Simulation summary

BEEF-vdW predicts that BaCaAg2As2 (P-3m1, trigonal) ((11-20)-plane biaxial strain: +2%) (remark: doubtful: differences from other cells or methods may come from unequal k-meshes, smearings or other settings; without LO-TO splitting) has a highest phonon wavenumber at q = 0 (without LO–TO splitting) of 174 1/cm.
GFN1-xTB (tight binding) predicts that delta′-Ti2N (I41/amd, tetragonal) ((100) biaxial strain, ε_∥ = -3%, ε_⊥ = 0) (remark: without LO-TO splitting) has a highest phonon wavenumber at q = 0 (without LO–TO splitting) of 411 1/cm.
PBEsol predicts that NbRuAl (P-6m2, hexagonal) (remark: without LO-TO splitting) has a highest phonon wavenumber at q = 0 (without LO–TO splitting) of 367 1/cm.
r2SCAN predicts that Ag2PbSe2Te (Cmc21) (remark: without LO-TO splitting) has a highest phonon wavenumber at q = 0 (without LO–TO splitting) of 192 1/cm.
r2SCAN predicts that Rb3RhH6 (Fm-3m, cubic) (ε_[110] = -0.8%, uniaxial) (remark: without LO-TO splitting) has a highest phonon wavenumber at q = 0 (without LO–TO splitting) of 1937 1/cm.
HSE06 predicts that Ti3In (I4/mmm, tetragonal) (ε_[001] = +2%, uniaxial) (remark: without LO-TO splitting) has a highest phonon wavenumber at q = 0 (without LO–TO splitting) of 286 1/cm.
HISS+SOC gives LaCu2InO4 (P-3m1, trigonal) ((0001)-plane biaxial strain: +1.5%) (remark: without LO-TO splitting) a highest phonon wavenumber at q = 0 (without LO–TO splitting) of 731 1/cm.
HSE06 predicts that AgMg2GaO4 (I-42m, tetragonal) (applied [001]–[100] shear of +2.25%) (remark: without LO-TO splitting) has a highest phonon wavenumber at q = 0 (without LO–TO splitting) of 657 1/cm.